perovskite RbMnF₃ (Pm3̄m) by DFT-PBEsol → bulk modulus B 69 GPa [experiment: bulk modulus 67.5 GPa (perovskite, 300 K, adiabatic, ultrasonic pulse)]